DFT results

Q: What does HSE06 give for the complex formed by a Si atom occupying a Ga lattice site and the Ga vacancy in wurtzite GaN [P6₃mc] (net spin moment: 1 μB for charge -1, 0 μB for charge -2) (remark: such energies were too low in their lab check)?
A: The vertical emission energy for radiative electron capture at charge state -1 is 0.68 eV, the vertical optical ionization energy, electron to the conduction band, initial charge state -2 is 1.90 eV, the vertical emission energy for radiative capture of a hole by the defect in charge state -2 is 1.31 eV and the vertical optical transition energy for hole ionization at q = -1 is 2.53 eV.

Q: What does r2SCAN give for a Zn atom (bonded to 4 O; to 5 O without the defect; 3.08 Å from the defect) at an O vacancy holding two H (charge +2; as one H on metal and a hydroxyl; the missing O was bonded to 4 Zn; nearest metals Zn at 1.9 Å, Zn at 1.9 Å, Zn at 2.0 Å, Zn at 2.0 Å and Ga at 3.6 Å) in amorphous In-Ga-Zn oxide (In:Ga:Zn = 5:1:6) (remark: not checked against measurements; a learned potential made the glass; without the cell's charged background, about 0.2 eV higher per unit of positive charge; with the core hole its sign may differ)?
A: The Zn 1s binding energy shift without final-state effects, relative to the Zn average in the defect-free film is 0.42 eV and the Zn 1s binding energy shift in the initial-state approximation, relative to the same atom without the defect is 0.39 eV.

Task: estimate the RPBE on r²SCAN geometries result for a single interstitial Hf atom in a-Ir₄₅Ta₅₅ (inserted into the largest voids, then relaxed, average over sites) (remark: the same calculation in r2SCAN missed its lab check; a learned potential made the glass; single hops understate the barrier to diffusion).
Answer: minimum single-hop barrier 1.39 eV

Task: estimate the optB86b-vdW on r²SCAN geometries result for diffusion of interstitial Na in hexagonal HfB₂ [P6/mmm] (remark: not checked against measurements; may not be converged with the cell's size).
Answer: highest saddle-point energy along the Na diffusion path relative to bulk Na 13.10 eV

Q: What does r2SCAN give for a Ni atom occupying a Ti lattice site in rutile (TiO₂) (net spin moment: 0 μB for charge 0, 1 μB for charge -1) (remark: the same atoms are lower as another defect; the spin is unsure; a lower electronic state was found; depends on the cell's size; such energies were too low in their lab check)?
A: The vertical emission energy for radiative electron capture at charge state 0 is 1.07 eV.

Task: estimate the ωB97M-V//ωB97X-D3(BJ) result for the reactant complex of the gas-phase abstraction Ta(CH3)3Cl2 + Br → Ta(CH2)(CH3)2Cl2 + HBr (doublet) (remark: not checked against measurements).
Answer: enthalpy at 298 K with respect to the infinitely separated reactants 5.5 kJ mol⁻¹

Task: estimate the HSE06 on r²SCAN geometries result for an In atom (neighbours O at 2.02, 2.05, 2.09 and 2.18 Å; nearest metal Ga at 3.10 Å; 2.2 Å from the defect) at an O vacancy with one H 3.1 Å away (charge 0; as H on metal; the missing O was bonded to 1 In and 2 Ga; the metals nearest to the vacant site are Ga at 1.9 Å, Ga at 2.2 Å, In at 2.2 Å, Ga at 2.6 Å and Ga at 3.5 Å) in amorphous oxide of In and Ga in the atomic ratio 1:1 (remark: a learned potential made the glass; it may ionize in a larger cell; this form is never the stable one in HSE06).
Answer: s-projected atomic spin population (PAW sphere) 0.020 electrons, p spin population ρ_p inside the atom's PAW sphere 0.015 electrons and d-orbital spin population in the atom's PAW sphere 0.007 electrons

Q: What does r2SCAN give for diffusion of the interstitial H along the Σ5 (310)[001] symmetric tilt grain boundary in rock-salt TiN (remark: not checked against measurements)?
A: The excess migration barrier over bulk for the easiest direction is 0.91 eV.

Task: estimate the DD-PBE0 on HSE06 geometries result for a Mn atom occupying a Si lattice site in zinc-blende Si₀.₅Ge₀.₅ (an ordered alloy, charge -1, spin 2, about Cs symmetry, nucleus: Si with 4 Ge at 2.36 to 2.41 Å, 3.99 Å from the atom with the most spin, mean of 2 alike) (remark: may be spin-contaminated; the isotropic part lacks core polarization).
Answer: ²⁹Si isotropic hyperfine coupling constant -6.39 MHz and anisotropic ²⁹Si hyperfine constant b (A∥ = a + 2b) -0.61 MHz

Task: estimate the r²SCAN molecular dynamics result for one impact of a neutral 25 eV F atom on Si(100)-(2×1), with one Cl on each dimer atom (incident along the normal, aimed at a point 0.1 Å from the highest Si atom, on a line that passes 0.75 Å from Cl 1.9 Å above the top and 0.10 Å from Si at the top, slab at 0 K, depths below the host's highest atom, negative above it) (remark: one trajectory, not a mean).
Answer: rise in potential energy 22.5 fs into the simulation 0.68 eV, rise in potential energy 27.7 fs into the simulation 0.43 eV, rise in potential energy 59.8 fs into the simulation 5.53 eV, rise in potential energy 138.5 fs into the simulation 13.59 eV, rise in potential energy 276.7 fs into the simulation 9.61 eV and rise in potential energy 363.2 fs into the simulation 8.93 eV

Task: estimate the transition-state theory on rev-vdW-DF2//r²SCAN+rVV10 result for the etch step *Mg + *OH + HCl(g) + H2O(g) → *Mg-Cl + H2O(g) + H2O(g) (HCl turning OH into H2O, with H2O as the proton's relay) on hydroxylated MgO(111), 13.1 bridging OH/nm² (0.91 nm² surface cell) (remark: not checked against measurements; a higher saddle may lie on the way; a lower path may exist; the products lie above the transition state; the saddle covers only a later part of the step; the saddle may be that of another motion).
Answer: log₁₀ k, k in s⁻¹, for crossing the barrier from an intermediate at 25 °C -1.0, log₁₀ k, k in s⁻¹, for crossing the barrier from an intermediate at 250 °C 5.1 and log₁₀ k, k in s⁻¹, for crossing the barrier from an intermediate at 600 °C 8.4

Q: What does optB88-vdW//rev-vdW-DF2 give for Si₃H₈* dissociation into SiH₃SiH₂SiH₂* and H* on Si-terminated Mo₃Si(110) with 8.9 preadsorbed Cl atoms per nm² (surface cell area 1.35 nm²) (remark: the same calculation in rev-vdW-DF2 missed its lab check on clean surfaces' barriers; the barrier may be too high, as the path starts above the reactants' lowest state; the saddle has no imaginary mode on a rigid slab; the layer rearranges into a higher form than its reference, and a lower one may exist; the barrier may be too low, as DFT didn't follow the whole path; it binds differently on the clean surface)?
A: The ΔE_TS relative to the clean surface (gas-phase reference for both) is 3.02 eV.

Q: What does r²SCAN + Landauer transport give for W substituting for Al at the Σ3 (112)[1-10] symmetric tilt grain boundary of L1₂ Al₃Sc (segregant areal density 1.22 nm^-2) (remark: this method missed its lab check on pure metals' clean boundaries; may not be converged)?
A: The increase in resistance-area product over the clean boundary is 0.020 fΩ m², the area-specific resistance is 1.79 fΩ m², the ⟨R⟩, average electron reflection probability is 50.2 % and the areal Landauer conductance is 0.2797 ×10¹⁵ S/m².

Q: What does LAK on r²SCAN geometries give for GaP (F-43m) with Ge on 6.25% of the P sites (1.5×10²¹ cm⁻³) (periodic array of neutral dopants, at the undoped r2SCAN lattice, no spin-orbit coupling) (remark: not checked against measurements)?
A: The valence band maximum relative to the Fermi level in the undoped crystal with the same hole density and a uniform neutralising background is 0.321 eV.

Q: What does r2SCAN give for Al_Mo at the (114)[1-10] symmetric tilt grain boundary in C11b MoSi₂ (Mo substitutional site, 2.1 Å off the boundary plane, 1 solute/0.81 nm²) (remark: not checked against measurements)?
A: The solute binding energy relative to a substitutional site in bulk MoSi₂, negative if bound is -1.19 eV.

Task: estimate the rev-vdW-DF2 result for a bilayer of GaSe-type Ga2SSe (S-Ga-Ga-Se from the bottom) on GaS in AbbA BccB stacking (stacking sequence read from the bottom up, capital letters denote anions, lattice-matched by strain) (remark: not checked against measurements).
Answer: electrostatic potential difference (vacuum above minus vacuum below) 236.5 mV, rigid-layer shear mode frequency 15.7 cm^-1 and layer-breathing phonon frequency with the layers treated as rigid 28.7 cm^-1